Computed values

Task: estimate the r2SCAN result for MnSn in P213.
Answer: lowest zone-center optical phonon frequency (negative if imaginary) 50.27 cm⁻¹

Q: What does PBEsol give for CuMnAs in P4/nmm, #129 (remark: not the ground state)?
A: The lowest zone-center optical phonon frequency (negative if imaginary) is 60.93 cm⁻¹.

Task: estimate the PET-OMat-S (machine-learned potential) result for ScAlPAs in Cc.
Answer: lowest zone-center optical phonon frequency (negative if imaginary) 84.77 cm⁻¹

Task: estimate the r2SCAN+D3(BJ) result for Li$_2$TiCl$_6$ in R-3, #148.
Answer: lowest zone-center optical phonon frequency (negative if imaginary) 98.22 cm⁻¹

Task: estimate the MACE-MPA-0 (machine-learned potential) result for CaAuSi$_2$ in P6$_3$/mmc, #194.
Answer: lowest zone-center optical phonon frequency (negative if imaginary) 30.60 cm⁻¹

Task: estimate the HISS result for Pd2InAl in P4/mmm.
Answer: lowest zone-center optical phonon frequency (negative if imaginary) 88.38 cm⁻¹

Q: What does rVV10 give for Pb2CdI6 in P-31m (-2.25% biaxial strain in the (0001) plane, other dimensions held)?
A: The lowest zone-center optical phonon frequency (negative if imaginary) is 17.06 cm⁻¹.

Q: What does rigid-ion Morse (force field) give for Ba2ZnO3 in Pnma?
A: The lowest zone-center optical phonon frequency (negative if imaginary) is 40.85 cm⁻¹.

Q: What does r2SCAN give for ZnPd$_2$In in Fm-3m, #225?
A: The lowest zone-center optical phonon frequency (negative if imaginary) is 113.5 cm⁻¹.

Q: What does LDA give for Y$_2$AgSn in Fm-3m, #225?
A: The lowest zone-center optical phonon frequency (negative if imaginary) is 72.54 cm⁻¹.

Q: What does SevenNet-0 (machine-learned potential) give for Zr$_3$Ta$_2$AlC$_2$ in P3m1, #156?
A: The lowest zone-center optical phonon frequency (negative if imaginary) is 39.95 cm⁻¹.

Task: estimate the r2SCAN result for SnSiO$_4$ in I4$_1$/a, #88.
Answer: lowest zone-center optical phonon frequency (negative if imaginary) 137.9 cm⁻¹, average high-frequency dielectric constant 4.006, n$_∞$ (orientational average) 2.001 and birefringence (n$_e$ − n$_o$) 0.010